polar orthorhombic hafnium oxide (Pca21), N_O center, charge state +3, 3-fold coordinated O site, C1 symmetry | r²SCAN | average N–O bond length over 2 bonds to the defect N 1.456 Å | total magnetic moment (spin contribution) 0 μB